Simulation summary

## solid Sn(C7H11N2)2 (C7H11N2 has SMILES CN(C)Cc1ccc[n-]1), molecular crystal, space group P21/c, 4 formula units per primitive cell
r²SCAN+rVV10//rev-vdW-DF2 results
remark: the same calculation in rev-vdW-DF2 missed its lab check on differences between like compounds; melting and decomposition are ignored
log10 vapour pressure (Pa) at 25 °C: -6.4
log10 vapour pressure (Pa) at 125 °C: -0.7
log10 vapour pressure (Pa) at 175 °C: 1.2
log10 vapour pressure (Pa) at 225 °C: 2.7
sublimation temperature T$_{sub}$ at a vapour pressure of 1 mmHg: 477 K

## solid Cu(thd)2, molecular crystal, space group P21/c, 2 formula units per primitive cell
r²SCAN+rVV10//rev-vdW-DF2 results
remark: the same calculation in rev-vdW-DF2 missed its lab check on differences between like compounds; melting and decomposition are ignored; a very soft mode may overstate the entropy and pressure
log10 vapour pressure (Pa) at 25 °C: -7.5
log10 vapour pressure (Pa) at 125 °C: -0.8
log10 vapour pressure (Pa) at 175 °C: 1.4

## solid Ga2(NHtBu)2Cl4, molecular crystal, space group P21/c, 2 formula units per primitive cell
rev-vdW-DF2 results
remark: this method missed its lab check on differences between like compounds; melting and decomposition are ignored; this method overstates metal-organics' vapor pressures, on average over tenfold; a very soft mode may overstate the entropy and pressure; this functional's sublimation energies depend on the pseudopotentials
log10 vapour pressure (Pa) at 100 °C: 0.1

## solid C4H10BCl3O (SMILES CC[O+](CC)[B-](Cl)(Cl)Cl), molecular crystal, space group Pbcn, 8 formula units per primitive cell
r²SCAN-D4//rev-vdW-DF2 results
remark: the same calculation in rev-vdW-DF2 missed its lab check on differences between like compounds; melting and decomposition are ignored
log10 vapour pressure (Pa) at 25 °C: 0.5
log10 vapour pressure (Pa) at 50 °C: 1.6
log10 vapour pressure (Pa) at 100 °C: 3.4
log10 vapour pressure (Pa) at 150 °C: 4.8
sublimation temperature T$_{sub}$ at a vapour pressure of 1 mmHg: 336 K